Calculated properties

compound  space group  theory  result
Ca2Rh2ZnAl  Ibam  DFT-r2SCAN  CIELAB lightness 80; a* (CIELAB colour) 2; b* value 1; chroma in the CIE L*a*b* colour space 2
Al9La2Rh3  Cmcm, #63  DFT-r2SCAN  imaginary part of the dielectric constant due to interband transitions at 3 eV 19; imaginary part of the dielectric constant due to interband transitions at 5 eV 10
FeO24P6Sn3  R3, #146  DFT-HSE06  largest unsigned sphere-projected magnetic moment among iron sites 4.06 Bohr magnetons; largest unsigned sphere-projected magnetic moment among oxygen sites 0.37 Bohr magnetons
Ba4SiSeI2  P2/m  r2SCAN+rVV10  formation energy from the elements -1.60 eV/atom
La2Ga7Al  P-4m2  DFT-r2SCAN  CIELAB lightness 83; a* (CIELAB colour) 1; b* value 0.00; chroma in the CIE L*a*b* colour space 1
Br6LaPuRb  P-31c, #163  r2SCAN+rVV10 shifted to the HSE06 gap  refractive index in the long-wavelength limit 1.90; high-frequency dielectric constant 3.61; index of refraction at 589 nm 1.90; long-wavelength refractive-index anisotropy 0.203; birefringence at a wavelength of 589 nm 0.258; photon energy at which the direct absorption coefficient reaches 1 μm⁻¹ 1.60 eV
Ni3InGa2  P6/mmm  DFT-r2SCAN  distance between the nearest nickel and gallium atoms 2.45 Å; distance between the nearest nickel and indium atoms 2.56 Å
In4NiPd2Sr  R-3m, #166  DFT-r2SCAN  formation energy from the elements -0.47 eV/atom
Fe3BO6  Pnma  DFT-HSE06  theoretical E_g 3.14 eV
Mg2PdRh  P4/mmm, #123  DFT-r2SCAN  unscreened Drude plasma frequency ħω_p 5.67 eV; lowest bare plasma energy over all polarisations 5.42 eV; lowest plasmon energy ħω_pl 14.92 eV; quasi-static Q_LSPR (−ε_1/ε_2) at 633 nm 0.60; α_s (opaque sample) 36 %; visible transmittance T_vis at a film thickness of 10 nm 31 %
Ba7Bi2O2Zn  I4/mmm, #139  DFT-HSE06  theoretical E_g 0.00 eV
Al5C3N  P63/mmc, #194  DFT-r2SCAN  electron DOS effective mass 0.84 m_e; conduction band effective density of states N_c at 300 K 1.9e+19 per cm³; energy difference between the first and second conduction bands 0.09 eV; effective hole mass 1.8 m_e; density-of-states mass m_d* for holes 3.1 m_e; valence band effective density of states N_v at 300 K 1.4e+20 per cm³
RbTe5Tl  Cm, #8  r2SCAN+rVV10  energy above the ground-state hull 9 meV atom⁻¹; cohesion energy 2.64 eV/atom; ρ 5.98 g/cm^3; ΔE_f with SOC -0.370 eV/atom
C8H8O6Zn  C2/c, #15  r2SCAN+rVV10  bulk modulus K 29 GPa
TiTa2Nb2  C2/m  DFT-r2SCAN  imaginary part of the dielectric constant due to interband transitions at 0.5 eV 128; imaginary part of the dielectric constant due to interband transitions at 0.75 eV 70; imaginary part of the dielectric constant due to interband transitions at 1 eV 36; imaginary part of the dielectric constant due to interband transitions at 1.25 eV 22; imaginary part of the dielectric constant due to interband transitions at 1.5 eV 15; imaginary part of the dielectric constant due to interband transitions at 2 eV 11
Cu3Pt3Zn2  Pmmm, #47  DFT-r2SCAN  principal component of the electric field gradient at the zinc site 2.53 ×10²¹ V/m²; quadrupole asymmetry parameter for zinc 0.29; magnitude of the Zn quadrupole coupling constant 7.45 MHz; highest-frequency Zn NQR line 2.20 MHz